## CrCo5As (P4/mmm), neutral As vacancy, 28-atom cell, from the pure elements
PET-OMat-S (machine-learned potential) results
defect formation energy: 3.22 eV

## Cu2AgRu, slab cut parallel to the (11-20) plane, around 8 Å in thickness
DFT (PBEsol) results
work function: 4.42 eV

## WAs2 (C2/m), tin dopant on a tungsten site (SnW), 8.33% Sn doping
DFT (PBEsol) results
density of states within about 0.4 eV of the Fermi level: 0.426 states/eV per atom

## scheelite-type VScO4 (I41/a), chromium dopant on a vanadium site (Cr_{V}), 1-in-4 replacement
GAM results
remark: doubtful: it includes the strain energy of another functional's geometry
substitution energy: 2.45 eV

## WSnSe4 (P2/m)
optB88-vdW results
density of states within about 0.4 eV of the Fermi level: 0.456 states/eV per atom

## ZnAu4Sr2Si3 (C222), aluminum dopant on a silicon site (AlSi) (5-fold site), 1-in-9 replacement
r²SCAN+SOC results
remark: doubtful: it includes the strain energy of another functional's geometry
substitution energy: -0.40 eV

## SnAs (10-10) surface (P63/mmc), film thickness 6.9 Å
DFT (PBEsol) results
remark: doubtful
density of states within about 0.2 eV of the Fermi level: 0.396 states/eV per atom

## Zr6C5 (C2/m), neutral carbon vacancy (VC) (site 3 of 3), 33-site supercell
DFT (PBEsol) results
density of states within about 0.4 eV of the Fermi level: 0.343 states/eV per atom

## MoV (110) surface (P4/nmm), film thickness 10.8 Å
MS-B86bl results
work function: 4.53 eV

## Mg6Se2STe3 (P31m)
revTPSS results
energy of formation: -1.11 eV per atom

## CoV3 (Pm-3n)
r²SCAN+rVV10 results
density of states within about 0.4 eV of the Fermi level: 0.925 states/eV per atom

## Nb2BAs (P63/mmc), (11-20) surface, 8.4 Å film
DFT (PBEsol) results
density of states within about 0.2 eV of the Fermi level: 0.617 states/eV per atom

## Sc3Y5As8 (R-3m), neutral scandium-on-yttrium antisite (ScY) (site 2 of 3), 32-site supercell
DFT (r2SCAN) results
mean outward shift of the defect site's first shell of neighbours: -0.069 Å
largest shift of a host atom: 0.069 Å

## Al6IrCa (P4/mmm)
SCAN+rVV10 results
remark: doubtful: it includes the strain energy of another functional's geometry
energy of formation: -0.50 eV per atom

## beta-PtO2 (Pnnm), (100) surface, 8.9 Å film
mTASK results
work function: 6.51 eV

## ZrHfBa2O6 (Fm-3m), potassium dopant on a barium site (KBa), 1-in-8 replacement
WC results
computed widest gap near the Fermi level: 3.328 eV
computed gap between filled and empty levels: 0.000 eV